DFT results

MS2 run on TiN (remark: doubtful: it includes the strain energy of another functional's geometry) finished: formation energy = -1.82 eV per atom [observed: formation enthalpy = -338 kJ/mol (rock-salt (B1), 293 K)]
GGA-PBEsol run on InLiS (space group C2/m) finished: formation energy = -0.55 eV per atom
GGA-PBEsol run on SrCdF4 (space group R-3m) finished: formation energy = -3.05 eV per atom
GGA-PBEsol run on MnZnTe2 (space group #164) finished: formation energy = -0.03 eV per atom